First-principles data

| crystal | space group | theory | E$_{form}$ [eV/atom] |
|---|---|---|---|
| LaAg$_{2}$GeSi | I4mm | r²SCAN | -0.50 |